First-principles data

Compound; Symmetry; System; Theory; Remark; Reciprocal of the direction-averaged inverse hole effective mass [m_0]
cubic Zn4P6N12S; I-43m, #217; -4.5% uniaxial strain along [111]; DFT (r2SCAN); doubtful; 1.955